Simulation summary

Crystal  Space group  Case  Method  Remark  Result
4H-SiC  -  oxygen interstitial adjacent to substitutional phosphorus on the carbon site, 4H polytype, charge -1, Cs symmetry, local vibrational mode: the only one found about its light atoms, mainly a stretch of Si-O  DFT (r2SCAN)  the structure may be metastable in r2SCAN  fraction of the mode's kinetic energy localized on the defect's O atom 0.43; normalized kinetic energy distribution (KED) weight of the C atom contributing most to the mode out of 3 nearby 0.18; fraction of the mode's kinetic energy on a Si atom 1.65 Å from the defect's O atom 0.09; mode kinetic energy fraction on the 2nd-largest contributor of 3 nearby C atoms 0.09; squared amplitude of the normalized mass-weighted eigenvector on a nearby C atom (3rd largest value among 3 such atoms) 0.08; polar angle θ of the displacement relative to c (defect O) 81 degrees
quartz (SiO2)  P3_221  hydrogen interstitial adjacent to substitutional phosphorus on the silicon site, charge 0, C1 symmetry, local vibrational mode: the 4th highest of 6, in a phonon gap  DFT (r2SCAN)  -  KE(O)/KE(mode) for O at 1.60 Å from defect P (higher ratio of 2 such atoms) 0.28; fraction of the mode's kinetic energy on one O atom 1.67 Å from the defect P atom 0.15; fractional contribution to the mode's kinetic energy from the smaller contributor of 2 oxygen atoms 1.60 Å from the defect's phosphorus 0.10; fraction of the mode's kinetic energy on one O atom 1.63 Å from the defect P atom 0.07; modal KE fraction (nearby Si, higher value of 2) 0.07; fraction of the mode's kinetic energy localized on the defect's P atom 0.06
Si-I  -  hydrogen interstitial adjacent to a gold substitutional, charge 0, Cs symmetry, local vibrational mode: the highest of 2, mainly a stretch of Au-H  DFT (r2SCAN)  the ground state's spin is unsure  fraction of the mode's kinetic energy localized on the defect's H atom 0.99; vibration angle of the defect's H atom from a ⟨111⟩ direction 11 degrees
wurtzite GaN  P63mc  Ge on Ga's site next to Li on Ga's site, charge -1, Cs symmetry, local vibrational mode: the 2nd highest of 8, mostly of atoms other than the defect's Li  DFT (r2SCAN)  may lie within the host's longitudinal optical band  KE(N)/KE(mode) for N at 2.01 Å from defect Li (higher ratio of 2 such atoms) 0.26; fractional contribution to the mode's kinetic energy from the smaller contributor of 2 nitrogen atoms 2.01 Å from the defect's lithium 0.24; fraction of the mode's kinetic energy on one N atom 2.02 Å from the defect Li atom 0.15; fraction of the mode's kinetic energy on a nearby N atom 0.02
beta-Si3N4  P63/m  C on Si's site next to C on Si's site, charge -4, C1 but nearly Cs symmetry, local vibrational mode: the highest of 5 found about its light atoms, an asymmetric N-C-C stretch  DFT (r2SCAN)  the structure may be metastable in r2SCAN; further local modes may be missing  fraction of the mode's kinetic energy on the defect C atom nearest to N 0.66; fraction of the mode's kinetic energy on one N atom 1.19 Å from the defect C atom 0.26; proportion of the vibrational mode's kinetic energy localised on the defect carbon lying closest to carbon 0.08; angle of the vibration direction to the c-axis for the defect's carbon atom nearest to nitrogen 90 degrees
monoclinic HfO2  P2_1/c  substitutional nitrogen on the oxygen site adjacent to substitutional indium on the hafnium site, charge +4, at a 3-fold site of O, C1 symmetry, local vibrational mode: the 3rd highest of 3  DFT (r2SCAN)  the structure may be metastable in r2SCAN  fraction of the mode's kinetic energy on one O atom 1.25 Å from the defect N atom 0.43; fraction of the mode's kinetic energy on one O atom 1.29 Å from the defect N atom 0.43; fraction of the mode's kinetic energy localized on the defect's N atom 0.12